r2SCAN+rVV10 predicts that polar orthorhombic Hf0.5Zr0.5O2 with Ce substituting for 6.25% of the cations (+1% biaxially strained (111) film, disorder represented by a single Hf15Zr15Ce2O64 SQS, concerted polarization flip along the tetragonal pathway) has a transition-state cell volume normalized per cation site of 34.25 Å^3 and a computed energy band gap (at the transition state) of 2.59 eV.
HSE06 on r2SCAN geometries predicts that an O atom (neighbours Ga at 1.85 Å (which has 4 O), Ga at 1.87 Å (4 O), In at 2.25 Å (3 O); 2.93 Å from the defect) at an O vacancy holding one H (charge 0; as H on metal; the missing O was bonded to 2 In and 1 Zn; nearest metals In at 1.8 Å, In at 2.0 Å, In at 2.6 Å, Ga at 3.2 Å and Ga at 3.3 Å) in amorphous InGaZnO4 (cooled at 270 K/ps) (remark: not checked against measurements; a learned potential made the glass; this form is never the stable one in HSE06) has an isotropic component of the ¹⁷O hyperfine tensor of -72.9 MHz, a smallest-magnitude principal value of the ¹⁷O hyperfine tensor of -62.1 MHz, a ¹⁷O hyperfine principal value (intermediate in magnitude) of -62.2 MHz and an oxygen-17 principal hyperfine parameter A of largest magnitude of -94.4 MHz.
r2SCAN+rVV10 gives the 180° DW on (10-10) in wurtzite-type MgS (zigzag polarity inversion boundary (IDB*)) (remark: this method missed its lab check) an excess length normal to the domain wall of 7 pm.
PBEsol ΔSCF on r2SCAN+rVV10 geometries gives a surface Al atom (bonded to 6 Ni and 4 Al, and to C of the adsorbate; level with the adsorbate-free surface's top heavy atom) beside intact adsorbed CH3 on NiAl(110) (clean surface) (surface coverage 1.08 nm⁻²) (remark: its lab check passed, but had no case like this; its calibration, in a metal, may not carry over) an EB(Al 2p3/2) (EF = 0, calibrated to one experimental line) of 72.67 eV.
r2SCAN+rVV10//rev-vdW-DF2 gives an adlayer of atomic N on Al-terminated D023-ZrAl3(110) (surface cell area 1.47 nm²) (remark: not checked against measurements; the surface itself rearranges; may be far too high, as forms that rebuild the surface were set aside) an average formation energy per adsorbed species at 8.2 per square nanometre, relative to N2 in the gas phase of -1.40 eV and an average formation energy per adsorbed species at 10.2 per square nanometre, relative to N2 in the gas phase of -1.39 eV.
r2SCAN + Landauer transport predicts that interstitial O impurity at a Σ17 asymmetric high-angle grain boundary in bcc Mo (61.9°, (1 -5 5)/(-7 -1 1)) (site 7 of 60, sorted from most to least stable with an ML potential, 0.71 solute atoms nm⁻²) (remark: this method missed its lab check on pure metals' clean boundaries; the solute changed the boundary's structure) has a ΔRA relative to the clean boundary of 0.080 fΩ m², a RA of 1.03 fΩ m², a mean reflection coefficient for electrons arriving from the (1 -5 5) grain of 54.1 %, a mean reflection coefficient for electrons arriving from the (-7 -1 1) grain of 56.6 % and a specific Landauer conductance (per unit area) of 0.5365 ×10¹⁵ S/m².
PBE0-D3(BJ) predicts that the gas-phase reaction SnMe2(NH2)2 → SnMe2(NH2) + NH2 (remark: not checked against measurements) has a bond dissociation energy at 298 K (as an enthalpy) of 302.9 kJ/mol and an entropy change of the reaction at 298 K and 1 bar of 160 J/(mol K).
RPBE//rev-vdW-DF2 predicts that the reaction SiOH* → OH* + Si* on Si-terminated tetragonal WSi2(112) (remark: no saddle, as the path falls straight to the products) has a barrier along the proposed path, relative to the adsorbed reactant of 0.33 eV.